Crystal & Space group & System & Functional & Remark & Surface energy [J/m2] \\
\hline
Sr2Zn2In & C2/c & (100) surface & r²SCAN & - & 0.64 \\
pyrochlore holmium stannate & - & (211) facet & r²SCAN & may be polar & 1.99 \\
NiPrSb & No. 194 & (10$\bar{1}$3) facet, no spin & r²SCAN & - & 1.06 \\
Cu$_{2}$RhTi & No. 139 & (001) facet & r2SCAN+rVV10 & - & 2.54 \\
CaGeZn & No. 194 & (10$\bar{1}$3) facet & r²SCAN & - & 1.03 \\
cubic BaMoO$_{3}$ & - & (100) facet & r2SCAN+rVV10 & - & 1.50 \\
Si$_{3}$Tc$_{5}$ & No. 140 & (100) facet & PBEsol & - & 2.47 \\
GeIn$_{2}$Na$_{2}$Se$_{6}$ & No. 9 & (11$\bar{1}$) facet & r2SCAN+rVV10 & perhaps lowered by a distortion & 0.44 \\
Fe$_{3}$Mo$_{6}$N$_{2}$Ni & No. 4 & (010) facet & r²SCAN & - & 2.91 \\
ordered K$_{0.5}$Na$_{0.5}$BiTi$_{2}$O$_{6}$ & No. 146 & (10$\bar{1}$4) facet & r²SCAN & perhaps lowered by a distortion & 0.78 \\
BaMg11Al & C2/m & (010) surface & r²SCAN & - & 0.75 \\
GeTe$_{3}$Zr & No. 62 & (001) facet & r²SCAN & - & 0.04 \\
Nb5Ni4P4 & I4/m & (121) surface, no spin & r²SCAN & - & 2.28 \\
MgMnO3 & R-3 & (0001) surface & r²SCAN & - & 1.12 \\
Al$_{4}$Cu$_{4}$O$_{32}$S$_{7}$Se & No. 8 & (010) facet & r²SCAN & perhaps lowered by a distortion & 0.56 \\
MnNi$_{2}$ & No. 141 & (116) facet & r²SCAN & - & 2.11 \\
LaRh5P2 & Immm & (001) surface & r²SCAN & - & 1.85 \\
CGa$_{16}$Ge$_{7}$S$_{8}$ & No. 82 & (001) facet & r²SCAN & - & 0.90 \\
Ba$_{3}$O$_{9}$Ru$_{2}$Zr & No. 194 & (10$\bar{1}$1) facet & r²SCAN & - & 1.26 \\
FO$_{3}$ScTe & No. 11 & (001) facet & r²SCAN & - & 0.65 \\
cobalt arsenide & No. 194 & (21$\bar{3}$0) facet & r2SCAN+rVV10 & - & 1.60 \\
BiNiO(AsO4) & P-1 & (1-11) surface & r2SCAN+U & - & 0.67 \\
S$_{4}$TaZr & No. 10 & (001) facet & r2SCAN+rVV10 & - & 0.19 \\
Ni$_{2}$O$_{9}$V$_{4}$ & No. 2 & (001) facet & r²SCAN & - & 1.00 \\